Computed values

Calculations on a lone Ti ad-atom on Ir(100) with r²SCAN+rVV10 yield a shortest distance to an Ir atom at the most stable adsorption site of 2.48 Å, a Δz from the clean surface's topmost atom, at the most stable binding site of 1.63 Å, a Bader charge at the most stable site of 1.41 e and an absolute Hirshfeld spin moment of the adatom at its most stable site of 0.00 μ_B.